DFT results

Cl6Cs2LiMn (space group C2/m) was studied in r2SCAN+U+rVV10, where its mean Bader charge (Cs) equals 0.88 e, its mean Bader charge (Li) equals 0.91 e, its mean Bader charge (Mn) equals 1.60 e and its mean Bader charge (Cl) equals -0.71 e.